Within B1WC, Al4PAsSb2 (I-42m) is found to have an atomic volume of 24.9 Å³ per atom.